Computed values

In3BP4 in Amm2 was studied in PET-MAD-S 1.6 (machine-learned potential) (remark: without LO-TO splitting), where its highest optical phonon frequency at Γ equals 586 cm^-1.